{"compound": "monoclinic Zn2SeTe", "space_group": "No. 8", "method": "optB88-vdW", "remark": "doubtful: it includes the strain energy of another functional's geometry", "energy difference ΔE with respect to the P3m1 ordered configuration [meV/atom]": -5.047}
{"compound": "trigonal HfZrTiN3", "space_group": "No. 164", "system": "P-3m1-type order, 33% pairs of dissimilar atoms", "method": "r2SCAN", "remark": "doubtful: it includes the strain energy of another functional's geometry", "energy difference ΔE with respect to the P3m1 ordered configuration [meV/atom]": 0.007}
{"compound": "rhombohedral ScInN2", "space_group": "No. 166", "method": "HSE06", "remark": "doubtful: it includes the strain energy of another functional's geometry", "energy difference ΔE with respect to the P3m1 ordered configuration [meV/atom]": 8.304}
{"compound": "triclinic AlBP2", "space_group": "No. 1", "system": "Cm ordered phase", "method": "PBE", "remark": "doubtful: it includes the strain energy of another functional's geometry", "energy difference ΔE with respect to the P3m1 ordered configuration [meV/atom]": -44.62}
{"compound": "trigonal TiTaNbC3", "space_group": "No. 164", "system": "P-3m1-type order, 33% pairs of dissimilar atoms", "method": "PBE", "remark": "doubtful: it includes the strain energy of another functional's geometry", "energy difference ΔE with respect to the P3m1 ordered configuration [meV/atom]": 0.048}
{"compound": "Ti2SSe3", "space_group": "P-3m1", "system": "P-3m1 order with 25% unlike pairs", "method": "r2SCAN+rVV10", "remark": "doubtful: it includes the strain energy of another functional's geometry", "energy difference ΔE with respect to the P3m1 ordered configuration [meV/atom]": -0.329}
{"compound": "monoclinic Ga5Al3N8", "space_group": "No. 8", "system": "Cm-type order, 58% pairs of dissimilar atoms", "method": "PET-MAD-S 1.6 (machine-learned potential)", "energy difference ΔE with respect to the P3m1 ordered configuration [meV/atom]": -1.678}
{"compound": "HfZrVN3", "space_group": "P-3m1", "system": "P-3m1 order with 33% unlike pairs", "method": "LDA", "remark": "doubtful", "energy difference ΔE with respect to the P3m1 ordered configuration [meV/atom]": 0.135}
{"compound": "trigonal ZrNbN2", "space_group": "No. 164", "method": "PBE", "remark": "doubtful: it includes the strain energy of another functional's geometry", "energy difference ΔE with respect to the P3m1 ordered configuration [meV/atom]": 8.327}
{"compound": "orthorhombic ScAlN2", "space_group": "No. 26", "system": "Pm-type order, 67% pairs of dissimilar atoms", "method": "SevenNet-l3i5 (machine-learned potential)", "energy difference ΔE with respect to the P3m1 ordered configuration [meV/atom]": -49.03}
{"compound": "trigonal W2SSe3", "space_group": "No. 164", "system": "P-3m1-type order, 20% pairs of dissimilar atoms", "method": "GFN1-xTB (tight binding)", "energy difference ΔE with respect to the P3m1 ordered configuration [meV/atom]": 1.617}
{"compound": "triclinic InGaSb2", "space_group": "No. 1", "system": "Cm-type order, 58% pairs of dissimilar atoms", "method": "PBEsol", "energy difference ΔE with respect to the P3m1 ordered configuration [meV/atom]": -5.155}
{"compound": "hexagonal Mo2SSe3", "space_group": "No. 187", "method": "PET-OMat-S+D3(BJ) (machine-learned potential)", "energy difference ΔE with respect to the P3m1 ordered configuration [meV/atom]": 2.319}
{"compound": "trigonal HfTiNbN3", "space_group": "No. 164", "system": "P-3m1-type order, 33% pairs of dissimilar atoms", "method": "MS2", "remark": "doubtful: it includes the strain energy of another functional's geometry", "energy difference ΔE with respect to the P3m1 ordered configuration [meV/atom]": -0.447}
{"compound": "trigonal Zr2SSe3", "space_group": "No. 164", "system": "P-3m1-type order, 12% pairs of dissimilar atoms", "method": "optB88-vdW", "remark": "doubtful: it includes the strain energy of another functional's geometry", "energy difference ΔE with respect to the P3m1 ordered configuration [meV/atom]": 0.167}
{"compound": "orthorhombic InGaP2", "space_group": "No. 31", "system": "Pm-type order, 50% pairs of dissimilar atoms", "method": "LDA", "remark": "doubtful: it includes the strain energy of another functional's geometry", "energy difference ΔE with respect to the P3m1 ordered configuration [meV/atom]": -11.64}
{"compound": "trigonal TiW3Al2C2", "space_group": "No. 164", "system": "P-3m1-type order, 0% pairs of dissimilar atoms", "method": "AM05", "remark": "doubtful: it includes the strain energy of another functional's geometry", "energy difference ΔE with respect to the P3m1 ordered configuration [meV/atom]": 51.91}
{"compound": "orthorhombic GaInN2", "space_group": "No. 26", "system": "Pm-type order, 67% pairs of dissimilar atoms", "method": "revPBE", "remark": "doubtful: it includes the strain energy of another functional's geometry", "energy difference ΔE with respect to the P3m1 ordered configuration [meV/atom]": -30.19}
{"compound": "In2AsSb", "space_group": "Pmc21", "method": "PET-OMat-S (machine-learned potential)", "energy difference ΔE with respect to the P3m1 ordered configuration [meV/atom]": -10.68}
{"compound": "WSSe", "space_group": "P-6m2", "system": "P-6m2 order with 35% unlike pairs", "method": "PBE", "remark": "doubtful: it includes the strain energy of another functional's geometry", "energy difference ΔE with respect to the P3m1 ordered configuration [meV/atom]": 0.580}
{"compound": "trigonal Ga4Te3Se", "space_group": "No. 164", "system": "P-3m1-type order, 0% pairs of dissimilar atoms", "method": "PBE+D4", "remark": "doubtful: it includes the strain energy of another functional's geometry", "energy difference ΔE with respect to the P3m1 ordered configuration [meV/atom]": 0.572}
{"compound": "trigonal Ta3WC2", "space_group": "No. 164", "system": "P-3m1-type order, 12% pairs of dissimilar atoms", "method": "PBE", "remark": "doubtful: it includes the strain energy of another functional's geometry", "energy difference ΔE with respect to the P3m1 ordered configuration [meV/atom]": 11.00}
{"compound": "rhombohedral NaAgCl2", "space_group": "No. 166", "method": "PBE", "energy difference ΔE with respect to the P3m1 ordered configuration [meV/atom]": 1.569}
{"compound": "monoclinic InAlN2", "space_group": "No. 8", "system": "Cm-type order, 54% pairs of dissimilar atoms", "method": "PBE", "remark": "doubtful: it includes the strain energy of another functional's geometry", "energy difference ΔE with respect to the P3m1 ordered configuration [meV/atom]": -33.91}
{"compound": "hexagonal W2S3Se", "space_group": "No. 187", "system": "P-6m2-type order, 15% pairs of dissimilar atoms", "method": "GFN1-xTB (tight binding)", "energy difference ΔE with respect to the P3m1 ordered configuration [meV/atom]": -6.551}
{"compound": "trigonal CsRbSnF6", "space_group": "No. 164", "system": "P-3m1-type order, 0% pairs of dissimilar atoms", "method": "LDA", "energy difference ΔE with respect to the P3m1 ordered configuration [meV/atom]": -3.835}
{"compound": "trigonal Sn3S2Se4", "space_group": "No. 164", "system": "P-3m1-type order, 33% pairs of dissimilar atoms", "method": "TPSS", "remark": "doubtful: it includes the strain energy of another functional's geometry", "energy difference ΔE with respect to the P3m1 ordered configuration [meV/atom]": 0.342}
{"compound": "trigonal Sn2SSe3", "space_group": "No. 164", "system": "P-3m1-type order, 12% pairs of dissimilar atoms", "method": "PBEsol+D3(BJ)", "remark": "doubtful: it relaxed to a cell whose proportions differ from the given one's by over 8%", "energy difference ΔE with respect to the P3m1 ordered configuration [meV/atom]": -0.274}
{"compound": "trigonal Mo2S3Se", "space_group": "No. 164", "method": "PBE0", "remark": "doubtful: it includes the strain energy of another functional's geometry", "energy difference ΔE with respect to the P3m1 ordered configuration [meV/atom]": 0.577}